Calculated properties

CuS (space group R-3m), spin-orbit: if heavy | isotropic Eliashberg theory in r²SCAN | superconducting critical temperature Tc (isotropic Migdal–Eliashberg, r2SCAN, with any spin–orbit coupling correction) 1.4 K
Sc4Pt3AuHg4 (space group P4mm), spin-orbit: if heavy | Eliashberg theory (on r²SCAN's linear response, with PBEsol's spin-orbit correction) | superconducting critical temperature Tc (isotropic Migdal–Eliashberg, r2SCAN, with any spin–orbit coupling correction) 0.0 K | r2SCAN superconducting critical temperature from the anisotropic Eliashberg equations with any spin–orbit coupling (SOC) correction applied 0.0 K | λep (r2SCAN, with any SOC correction) 0.34 | logarithmic average phonon frequency ω_log in r2SCAN, including any spin-orbit correction 8.6 meV | Sommerfeld coefficient γ (r2SCAN, SOC-corrected where applicable) 10.42 mJ/(mol K²) | λep⟨(ħω)²⟩ 56 meV²
VSi2 (space group F222), spin-orbit: if heavy | isotropic Eliashberg theory in r²SCAN | superconducting critical temperature Tc (isotropic Migdal–Eliashberg, r2SCAN, with any spin–orbit coupling correction) 0.0 K
Ti4N3 (space group Cmmm), spin-orbit: if heavy | isotropic Eliashberg theory in r²SCAN | superconducting critical temperature Tc (isotropic Migdal–Eliashberg, r2SCAN, with any spin–orbit coupling correction) 1.5 K
YNiB2 (space group Pnma), spin-orbit: if heavy | isotropic Eliashberg theory in r²SCAN | superconducting critical temperature Tc (isotropic Migdal–Eliashberg, r2SCAN, with any spin–orbit coupling correction) 3.7 K
LiAuIn (space group P6_3/mmc), spin-orbit: if heavy | Eliashberg theory (on r²SCAN's linear response, with PBEsol's spin-orbit correction) | superconducting critical temperature Tc (isotropic Migdal–Eliashberg, r2SCAN, with any spin–orbit coupling correction) 0.4 K | r2SCAN superconducting critical temperature from the anisotropic Eliashberg equations with any spin–orbit coupling (SOC) correction applied 0.5 K | electron-phonon coupling parameter λel-ph 0.48 | Allen–Dynes logarithmic average frequency 8.1 meV | Sommerfeld coefficient γ (r2SCAN, SOC-corrected where applicable) 2.97 mJ/(mol K²) | r2SCAN London penetration depth λL in the clean limit, including any SOC correction 34 nm
Ti5CN4 (space group I4/m), spin-orbit: if heavy | isotropic Eliashberg theory in r²SCAN | superconducting critical temperature Tc (isotropic Migdal–Eliashberg, r2SCAN, with any spin–orbit coupling correction) 6.3 K
Sc3O2S2 (space group C2/m) | isotropic Eliashberg theory in r²SCAN | superconducting critical temperature Tc (isotropic Migdal–Eliashberg, r2SCAN, with any spin–orbit coupling correction) 3.8 K
Mg2AlN2 (space group P-3m1), spin-orbit: if heavy | isotropic Eliashberg theory in r²SCAN | superconducting critical temperature Tc (isotropic Migdal–Eliashberg, r2SCAN, with any spin–orbit coupling correction) 0.0 K